| Crystal | Theory | Remark | Thermochemical threshold energy at 0 K [eV] |
|---|---|---|---|
| gas-phase dissociative ionization e⁻ + W(NtBu)2(NMe2)2 → W(NtBu)(NMe2)2 + NtBu⁺ (rearranged) + 2 e⁻ | r2SCAN-D4//ωB97X-D3(BJ) | not checked against measurements | 11.32 |